Computed values

- BaAg2Zn2 (100) surface [I4/mmm, no. 139], 9.4-Å-thick slab: LDA electron work function 3.52 eV
- Nb5Ru3 [P4/mmm], neutral Nb vacancy (site 3 of 3), 32-atom cell, Ru-rich: mBEEF (remark: doubtful: it includes the strain energy of another functional's geometry) formation energy E_f 1.78 eV
- Hf4SSe6Te [Cm, no. 8]: HSE06+D3 computed Eg 0.75 eV
- Ga4Al2P3Sb3 [P3m1, no. 156], neutral antisite gallium on the aluminum sublattice (next to 3 P and 1 Sb), 36-atom supercell: HSE computed gap between the highest occupied and lowest unoccupied levels 0.193 eV, computed widest DOS gap near the Fermi level EF 0.205 eV